Formula & Symmetry & Case & Functional & Remark & Result \\
\hline
tetragonal Sc5CN4 & I4/m, #87 & (001) surface plane, 9.0-Å-thick slab & TM & - & DOS near E_F (about ±0.2 eV) 0.415 states/eV per atom \\
tetragonal TiMo2Ga2 & P4/mbm, #127 & (100) surface plane, 6.7-Å-thick slab & PBEsol & - & DOS near E_F (about ±0.2 eV) 0.892 states/eV per atom \\
orthorhombic CaIrIn2 & Cmcm, #63 & (001) surface plane, 8.0-Å-thick slab & HSE06 & - & DOS near E_F (about ±0.2 eV) 0.393 states/eV per atom \\
SrMgIn3 & I-4m2 & - & HSE06 & - & DOS near E_F (about ±0.2 eV) 0.224 states/eV per atom \\
TaW2Mo & F-43m & (110) surface, 4.5 Å film & rev-vdW-DF2 & doubtful & DOS near E_F (about ±0.2 eV) 0.872 states/eV per atom \\
orthorhombic BaSrAl2 & Cmcm, #63 & (110) surface plane, 8.8-Å-thick slab & mBEEF & - & DOS near E_F (about ±0.2 eV) 1.023 states/eV per atom \\
hexagonal Ti2Al & P63/mmc, #194 & (10-10) surface plane, 11.7-Å-thick slab & HSE06 & - & DOS near E_F (about ±0.2 eV) 0.641 states/eV per atom \\
monoclinic Sr2Ag2Ge & C2/c, #15 & (010) surface plane, 11.9-Å-thick slab & r2SCAN & - & DOS near E_F (about ±0.2 eV) 0.410 states/eV per atom \\
rhombohedral YRh4Ga2Al & R-3m, #166 & (10-10) surface plane, 6.2-Å-thick slab & r2SCAN & - & DOS near E_F (about ±0.2 eV) 0.413 states/eV per atom \\
hexagonal ZrZn3 & P63/mmc, #194 & - & HISS & - & DOS near E_F (about ±0.2 eV) 0.332 states/eV per atom \\
CaPdNiP2 & - & (100) film, about 8 Å thick & HSE06 & - & DOS near E_F (about ±0.2 eV) 0.295 states/eV per atom \\
rhombohedral Ti2Se3 & R-3c, #167 & (10-11) surface plane, 10.3-Å-thick slab & optPBE-vdW & - & DOS near E_F (about ±0.2 eV) 0.657 states/eV per atom \\
tetragonal MoRh3Al2 & P4/mmm, #123 & (110) surface plane, 8.1-Å-thick slab & r²SCAN+rVV10 & - & DOS near E_F (about ±0.2 eV) 0.558 states/eV per atom \\
TiVAl2 & P4/mmm & (110) surface, 9.6 Å film & PBEsol & - & DOS near E_F (about ±0.2 eV) 0.801 states/eV per atom \\
monoclinic TaAu5 & C2/m, #12 & (110) surface plane, 5.6-Å-thick slab & r2SCAN & - & DOS near E_F (about ±0.2 eV) 0.394 states/eV per atom \\
CrTi2ZrN4 & R3m & - & HSE06 & - & DOS near E_F (about ±0.2 eV) 0.223 states/eV per atom; DOS spin polarization near E_F -19.50 %; largest local magnetic moment (spin contribution) 2.411 Bohr magnetons \\
orthorhombic Zr6NO2 & Pnnm, #58 & (001) surface plane, 9.7-Å-thick slab & HSE06 & - & DOS near E_F (about ±0.2 eV) 0.517 states/eV per atom \\
Sc3PdO & - & (100) thin film, film thickness ~9 Å, plane indexed on the ordered lattice, Bi replacing the outermost Sc atoms & HSEsol+SOC & - & DOS near E_F (about ±0.2 eV) 0.460 states/eV per atom \\
tetragonal TiPtAuCu & I-4m2, #119 & (100) surface plane, 5.8-Å-thick slab & r2SCAN & - & DOS near E_F (about ±0.2 eV) 0.910 states/eV per atom \\
tetragonal AuAl & P4/nmm, #129 & (001) surface plane, 10.5-Å-thick slab & HSE06 & doubtful & DOS near E_F (about ±0.2 eV) 0.238 states/eV per atom \\
tetragonal Ag3Cu & P4/mmm, #123 & (110) surface plane, 8.0-Å-thick slab & optB86b-vdW & doubtful & DOS near E_F (about ±0.2 eV) 0.364 states/eV per atom \\
Ca2RuZn6 & P-3m1 & (0001) surface, 5.8 Å film & r2SCAN & - & DOS near E_F (about ±0.2 eV) 0.549 states/eV per atom \\
Sn2SSe2Te & Imm2 & (110) surface, 10.9 Å film & PBEsol & - & DOS near E_F (about ±0.2 eV) 0.301 states/eV per atom \\
orthorhombic ScNbB3 & Cmcm, #63 & - & PBEsol & - & DOS near E_F (about ±0.2 eV) 0.289 states/eV per atom; G_H 211.6 GPa; E_Hill 488.2 GPa; Hill-averaged Poisson ratio 0.154; longitudinal sound velocity v_l (polycrystalline) 9.709 km/s; polycrystalline transverse sound velocity 6.210 km/s \\
LaIn & - & (110) thin film, ≈14 Å thick, In → Cd substitution at the outermost In sites & r2SCAN & - & DOS near E_F (about ±0.2 eV) 0.962 states/eV per atom \\
monoclinic V2W5 & C2/m, #12 & (001) surface plane, 6.9-Å-thick slab & HSE06 & - & DOS near E_F (about ±0.2 eV) 0.687 states/eV per atom \\
tetragonal HfTaSe & P4/nmm, #129 & - & LDA & - & DOS near E_F (about ±0.2 eV) 0.621 states/eV per atom \\
rhombohedral SrIrRh2Ga4 & R-3m, #166 & - & r²SCAN+SOC & - & DOS near E_F (about ±0.2 eV) 0.399 states/eV per atom \\
trigonal SnGeSe3 & P-31m, #162 & 2D form, 1 ML & r²SCAN+rVV10 & - & DOS near E_F (about ±0.2 eV) 0.507 states/eV per atom \\
tetragonal TaCo5Al4 & P4/mmm, #123 & - & PBEsol & - & DOS near E_F (about ±0.2 eV) 0.418 states/eV per atom; G_H 118.1 GPa; E_Hill 295.8 GPa; C11 336.4 GPa; C12 123.6 GPa; C13 135.6 GPa \\
tetragonal MgTi2Mo & P4/mmm, #123 & (110) surface plane, 4.5-Å-thick slab & optPBE-vdW & - & DOS near E_F (about ±0.2 eV) 1.200 states/eV per atom \\
orthorhombic Mn2Co3Si & Cmmm, #65 & (010) surface plane, 17.9-Å-thick slab & r2SCAN & - & DOS near E_F (about ±0.2 eV) 0.422 states/eV per atom; DOS spin polarization near E_F 50.31 %; largest local magnetic moment (spin contribution) 3.729 Bohr magnetons \\